Calculated properties

CuO (101) in P4_2/mmc, No. 131, 5.1 Å thin film / PW91 / specific surface energy: 0.7 J m-2
MoP in P-6m2, (11-20) surface, 9.7 Å film / DFT-PBEsol (remark: doubtful: it includes the strain energy of another functional's geometry) / specific surface energy: 2.7 J m-2
NiPt2CoSi2 (11-20) in R3m, No. 160, 7.7 Å thin film / PET-OMat-S (machine-learned potential) / specific surface energy: 1.8 J m-2
wurtzite CdSe (10-10), 11.2 Å thin film / DFT-PBEsol / specific surface energy: 0.3 J m-2
Hg2SeTe in P3m1, (11-20) surface, 9.1 Å film / PET-MAD-S 1.6 (machine-learned potential) / specific surface energy: 0.1 J m-2
PbSbS2Br in C2/m, (100) surface, 13.7 Å film / DFT-PBE (remark: doubtful: it includes the strain energy of another functional's geometry) / specific surface energy: 0.1 J m-2
Hf2CN (010) in C2/m, No. 12, 4.9 Å thin film / rev-vdW-DF2 (remark: doubtful: it includes the strain energy of another functional's geometry) / specific surface energy: 3.9 J m-2
PbSnSi3CGe4 (010) in Cm, No. 8, 3.9 Å thin film / PET-OMat-S (machine-learned potential) / specific surface energy: 0.5 J m-2
rock-salt CsCl in Fm-3m, (110) surface, 12.2 Å film / PET-OMat-S (machine-learned potential) / specific surface energy: 0.2 J m-2
Ta2Mo3 in Fmmm, (010) surface, 4.6 Å film / DFT-r2SCAN (remark: doubtful: it includes the strain energy of another functional's geometry) / specific surface energy: 2.8 J m-2
C40 NbSi2 (0001), 11.0 Å thin film / PET-OMAD-S (machine-learned potential) / specific surface energy: 2.1 J m-2
TiMoC in P3m1, (11-20) surface, 4.5 Å film / RPBE (remark: doubtful: it includes the strain energy of another functional's geometry) / specific surface energy: 2.9 J m-2